Simulation summary

Compound, System, Theory, Remark, Result
H-terminated Si(001)-(2×1) with rebonded SB steps, "reaction H* + H* → H2(g) (recombinative desorption) at the two atoms of the upper terrace's last dimer (Ge-H and Ge-H), 4.73 nm² slab cell", transition-state theory on RPBE//r2SCAN+rVV10, r2SCAN+rVV10 missed its lab check on barriers, base-10 logarithm of the barrier-crossing rate constant in s⁻¹ at 400 °C 0.6; base-10 logarithm of the barrier-crossing rate constant in s⁻¹ at 600 °C 3.7; base-10 logarithm of the barrier-crossing rate constant in s⁻¹ at 800 °C 5.6; base-10 logarithm of the barrier-crossing rate constant in s⁻¹ at 1000 °C 6.9
α-cristobalite SiO2(101) surface with a single-silanol density of 4.9 nm⁻², "reaction O-H* + SiH3(NiPr2) → O-SiH3* + HNiPr2 (first ligand exchange), 1.63 nm² slab cell", transition-state theory on rev-vdW-DF2//r2SCAN+rVV10, r2SCAN+rVV10 missed its lab check on barriers, "log₁₀ of the first-order rate constant for reaction from the adsorbed state, in s⁻¹, at 100 °C 7.1; log₁₀ of the first-order rate constant for reaction from the adsorbed state, in s⁻¹, at 200 °C 8.2; log₁₀ of the first-order rate constant for reaction from the adsorbed state, in s⁻¹, at 300 °C 8.9; log₁₀ of the first-order rate constant for reaction from the adsorbed state, in s⁻¹, at 400 °C 9.4"